Simulation summary

We ran HSE06 trap levels in multiphonon rate equations with Poisson's equation on 2 nm of Sn-doped HfO₂ (isolated dopants) on an interfacial layer of SiO₂ 1.6 nm thick with a dipole of +0.3 V and found that its log10 of the threshold voltage shift in mV is -0.677.